Calculations on the IrIn(100) surface (No. 12) (thickness t = 6.5 Å) with DFT-PBEsol (remark: doubtful: the cells may differ in a second way, such as a distortion that only some of them made, so their differences needn't come from the stated change) yield a surface energy of 1.11 J/m².

With r2SCAN+D3(BJ)-ATM, we obtain for a Ta-on-Sn substitution in chalcopyrite ZnSnSb2 (1 in every 8 substituted) a substitution energy of 2.19 eV.

Calculations on the TiIn2(010) surface (No. 65) (thickness t = 13.1 Å) with DFT-r2SCAN yield a work function of 3.97 eV.

With PBEsol+U, we obtain for Cr substituting for Sn in Sr2SnO4 (P42/ncm) (1 in 4) a net spin moment of the cell of 1.997 μB and a largest spin moment on one atom of 2.061 μB.

With DFT-HSE06, we obtain for Co4CuAl5 (P4/mmm) a density of states within about 0.4 eV of the Fermi level of 0.231 states/eV per atom.

Calculations on the (100) surface of Cu5Al2Si (I4/mmm) (7.5 Å film) with DFT-HSE06 (remark: doubtful: the cells may differ in a second way, such as a distortion that only some of them made, so their differences needn't come from the stated change) yield a work function of 4.21 eV.

With DFT-PBEsol, we obtain for K2MgGeS4 (No. 5) a volume of 25.7 Å³ per atom.

Calculations on Sc6CoAg2 (No. 38) with DFT-r2SCAN yield a density of states within about 0.4 eV of the Fermi level of 1.315 states/eV per atom.

With BEEF-vdW, we obtain for YPo (Fm-3m) a density of states within about 0.4 eV of the Fermi level of 0.728 states/eV per atom.

With WC, we obtain for the RbMgSb(100) surface (No. 129) (thickness t = 17.0 Å) an electron affinity of 2.59 eV.

With DFT-PBEsol, we obtain for a neutral Ga vacancy in Pt2AgGa (P4/mmm) (32-atom cell) a density of states within about 0.4 eV of the Fermi level of 0.290 states/eV per atom.

With DFT-HSE06, we obtain for Sr substituting for Ba in LiBa4Sb3O12 (Im-3m) (1 in 8) a calculated widest gap near the Fermi level of 3.543 eV and a calculated gap between filled and empty levels of 3.543 eV.

Calculations on the (100) surface of Pt2GeSi2 (P21/m) (11.9 Å film) with r2SCAN+SOC (remark: doubtful: it includes the strain energy of another functional's geometry) yield a surface energy of 1.02 J/m².

Calculations on a Ni-on-Pt substitution in Pt3Cu5 (No. 166) (1 in every 12 substituted) with DFT-PBEsol yield a density of states within about 0.4 eV of the Fermi level of 0.561 states/eV per atom.

Calculations on a Ga-on-Zn substitution (next to 7 Ag, 2 Au and 3 Zn) in Au2Ag5Zn4 (No. 12) (1 in every 12 substituted) with DFT-r2SCAN yield a substitution energy of 0.18 eV.

Calculations on the Tl2HgGeTe4(100) surface (No. 121) (thickness t = 4.2 Å) with DFT-HSE06 yield a calculated band gap of 1.15 eV.